Calculated properties

1. Mg3H4O5 [P-3m1, No. 164], Bi_Mg (site 1 of 2), 1 out of 12: r²SCAN+D3(BJ) (remark: doubtful: the result may have an error that comes from the set-up or the analysis) mean dopant–neighbour distance over the 6 closest atoms 2.408 Å
2. GeSc2Te4 [I-4m2, No. 119], Zn_Sc (site 2 of 2), 1 out of 10: DFT-PBE mean dopant–neighbour distance over the 6 closest atoms 2.960 Å
3. Sn3PbSe4 (tin lead selenide) [Pm-3m, No. 221], Ge_Pb, 1 out of 4: DFT-r2SCAN (remark: doubtful: the cell's symmetry or starting geometry may have kept it from a lower structure) mean dopant–neighbour distance over the 6 closest atoms 2.895 Å
4. Mg2CdO3 (magnesium cadmium oxide) [C2/m, No. 12], P_O (next to 2 Cd and 4 Mg), P doping level: 16.7%: DFT-PBEsol mean dopant–neighbour distance over the 6 closest atoms 2.678 Å, change in average atomic volume 28.53 %
5. rock-salt AgCl, Cs_Ag, 1 out of 16: DFT-PBEsol mean dopant–neighbour distance over the 6 closest atoms 3.380 Å, change in average atomic volume 9.565 %
6. InF3 (indium fluoride) [R-3c, No. 167], Sn_In, 1 out of 8: DFT-PBE (remark: doubtful) mean dopant–neighbour distance over the 6 closest atoms 2.098 Å
7. TiSe2O6 [P21/c], Sb substituting for Ti, 1 in 4: DFT-PBE mean dopant–neighbour distance over the 6 closest atoms 2.157 Å, change in average atomic volume 8.463 %